Crystal; Case; Method; Remark; Result
hydroxylated rutile SnO2(110), with 4.7 terminal OH and 4.7 bridging OH per nm²; "C atom (in C2H3O2; bonded to 2 O and C) of the adsorbed product of the step OH* + AcOH → OAc* + H2O, coverage 0.78 per nm²"; r²SCAN+rVV10; the product may have lower forms; "minimum C–O bond length 1.24 Å; longest C–O bond length 1.30 Å; internuclear distance of the carbon-carbon bond 1.50 Å; height relative to the topmost heavy atom of the surface before adsorption 1.1 Å"
N on O's site with added H near the interface of amorphous Al2O3 on β-Ga2O3(-201); site 3.3 Å deep in the β-Ga₂O₃ layer from interface 1; HSE06 hybrid DFT; "one site in one model; the passivant doesn't stay bonded at the defect; this method missed its lab check"; Fermi-contact term A_iso for N-14, atom of highest spin density, q = +5 13.8 MHz
bare Ta(110); ordered monolayer of the sulfonic acid C10H5F17O3S (R-SO3H → RSO3* + ½ H2, R = 1H,1H,2H,2H-perfluorodecyl), 2.61 molecules per nm², 1 per cell; BEEF-vdW on rev-vdW-DF2 geometries; "this kind of calculation missed its lab check; such changes were mostly too negative"; coating-induced work function change -1.63 eV
GaSb:Mg (F-43m, N_Mg = 2.7×10²⁰ cm⁻³, 1.56% of Ga sites); ordered neutral dopants, r2SCAN+rVV10 lattice parameters of the pristine host, spin-orbit coupling neglected; LAK on r²SCAN geometries; not checked against measurements; theoretical host bandgap before doping 0.761 eV